DFT results

formula	space group	case	method	result
cubic Li3SbS4	P-43m	-0.5% biaxial strain parallel to (001)	GGA-PBEsol	ΔE vs. the undeformed cell 0.123 meV atom⁻¹; half-trace of the in-plane stress tensor (compression negative) -0.187 GPa
monoclinic InAl3P2Sb2	Cm	+2.25% [010]/[001] shear strain	SevenNet-0 (machine-learned potential)	ΔE vs. the undeformed cell 0.702 meV atom⁻¹; shearing stress 0.369 GPa
tetragonal YSc2InN4	P4/mmm	biaxially strained by +2% in the (001) plane, cell otherwise fixed	DFT-LDA	ΔE vs. the undeformed cell 13.44 meV atom⁻¹; half-trace of the in-plane stress tensor (compression negative) 8.646 GPa
NaCuC2	P4/mmm	+1% uniaxial strain along [100]	r2SCAN+D4	ΔE vs. the undeformed cell 0.220 meV atom⁻¹; longitudinal stress in uniaxial tension (+) or compression (−) 0.417 GPa